{"formula": "clean Mo(110)", "case": "C atom (bonded to 3 H and C) of intact adsorbed Si(nPr)(OMe)3, at a coverage of 0.65/nm²", "xc": "r²SCAN ΔSCF on r²SCAN+rVV10 geometries", "remark": "its lab check passed, but had no case like this; at best metastable, as a reacted form is lower; a charge-transfer final state, so the main line may lie higher", "C 1s binding energy (referenced to the Fermi level, calibrated to one measured line) [eV]": 286.61}